First-principles data

* the gas-phase reaction Bi(SiMe3)Cl2 → BiCl2 + SiMe3: ωB97M(2)//PBE0-D3(BJ) (remark: not checked against measurements) bond dissociation enthalpy at 298 K 231.6 kJ/mol
* gas-phase reaction Fe(CO)4(PH3) → Fe(CO)4 + PH3: PBE0-D3(BJ) (remark: this method missed its lab check; a ground state's spin is unsure) bond dissociation enthalpy at 298 K 131.8 kJ/mol, reaction entropy at 298 K and 1 bar 179 J/(mol K)
* gas-phase reaction HfBr(NMe2)3 → Hf(NMe2)3 + Br: ωB97M(2)//PBE0-D3(BJ) (remark: not checked against measurements) bond dissociation enthalpy at 298 K 487.3 kJ/mol
* gas-phase reaction Ga(iBu)3 → Ga(iBu)2 + iBu: PBE0-D3(BJ) (remark: not checked against measurements) bond dissociation enthalpy at 298 K 290.8 kJ/mol, reaction entropy at 298 K and 1 bar 222 J/(mol K)
* gas-phase reaction MoMe5 → MoMe4 + Me: ωB97M(2)//PBE0-D3(BJ) bond dissociation enthalpy at 298 K 142.3 kJ/mol
* gas-phase reaction Zr(NMe2)4(PH3) → Zr(NMe2)4 + PH3: ωB97M(2)//PBE0-D3(BJ) (remark: not checked against measurements) bond dissociation enthalpy at 298 K 17.3 kJ/mol
* gas-phase reaction SiF3(OMe) → SiF2(OMe) + F: ωB97M(2)//PBE0-D3(BJ) bond dissociation enthalpy at 298 K 678.2 kJ/mol
* the gas-phase reaction GeF4(py) → GeF4 + pyridine, py: pyridine: r2SCAN-D4//PBE0-D3(BJ) (remark: not checked against measurements) bond dissociation enthalpy at 298 K 82.2 kJ/mol
* gas-phase reaction MoMe6 → MoMe5 + Me: CCSD(T)//PBE0-D3(BJ) bond dissociation enthalpy at 298 K 113.7 kJ/mol
* the gas-phase reaction TeH(NEtMe) → TeH + NEtMe: r2SCAN-D4//PBE0-D3(BJ) (remark: not checked against measurements; spin-orbit coupling is treated only roughly) bond dissociation enthalpy at 298 K 143.6 kJ/mol
* gas-phase reaction NiCl2(CO) → NiCl2 + CO: r2SCAN-D4//PBE0-D3(BJ) (remark: this method missed its lab check; a ground state's spin is unsure) bond dissociation enthalpy at 298 K 74.9 kJ/mol
* the gas-phase reaction P(nPr)3 → P(nPr)2 + nPr: CCSD(T)//PBE0-D3(BJ) bond dissociation enthalpy at 298 K 298.2 kJ/mol
* the gas-phase reaction Ir(C5Me5)(cod) → Ir(C5Me5) + cod, cod: 1,5-cyclooctadiene: ωB97M(2)//PBE0-D3(BJ) (remark: not checked against measurements) bond dissociation enthalpy at 298 K 529.5 kJ/mol
* the gas-phase reaction TaF4I → TaF4 + I: r2SCAN-D4//PBE0-D3(BJ) bond dissociation enthalpy at 298 K 269.3 kJ/mol
* gas-phase reaction GaH(NMe2)2 → GaH(NMe2) + NMe2: r2SCAN-D4//PBE0-D3(BJ) (remark: not checked against measurements) bond dissociation enthalpy at 298 K 285.5 kJ/mol
* the gas-phase reaction IrF2 → IrF + F: ωB97M(2)//PBE0-D3(BJ) (remark: not checked against measurements; spin-orbit coupling is treated only roughly) bond dissociation enthalpy at 298 K 494.7 kJ/mol
* the gas-phase reaction Rh(OAc)3 → Rh(OAc)2 + OAc: ωB97M(2)//PBE0-D3(BJ) (remark: not checked against measurements) bond dissociation enthalpy at 298 K 318.3 kJ/mol
* gas-phase reaction MoF4 → MoF3 + F: ωB97M(2)//PBE0-D3(BJ) bond dissociation enthalpy at 298 K 437.8 kJ/mol
* gas-phase reaction Cu(EtCp) → Cu + EtCp: ωB97M(2)//PBE0-D3(BJ) (remark: not checked against measurements) bond dissociation enthalpy at 298 K 240.6 kJ/mol
* gas-phase reaction AlCl3(thf) → AlCl3 + THF, thf: tetrahydrofuran: r2SCAN-D4//PBE0-D3(BJ) (remark: this method missed its lab check) bond dissociation enthalpy at 298 K 153.1 kJ/mol
* gas-phase reaction SiF3Br → SiF2Br + F: r2SCAN-D4//PBE0-D3(BJ) bond dissociation enthalpy at 298 K 645.4 kJ/mol
* the gas-phase reaction GeF2(OH)2 → GeF(OH)2 + F: r2SCAN-D4//PBE0-D3(BJ) bond dissociation enthalpy at 298 K 515.8 kJ/mol
* gas-phase reaction Ti(SiMe3)(OMe)3 → Ti(OMe)3 + SiMe3: ωB97M(2)//PBE0-D3(BJ) (remark: not checked against measurements) bond dissociation enthalpy at 298 K 202.7 kJ/mol
* the gas-phase reaction AlMeCl2(OMe2) → AlMeCl2 + Me2O: CCSD(T)//PBE0-D3(BJ) bond dissociation enthalpy at 298 K 118.9 kJ/mol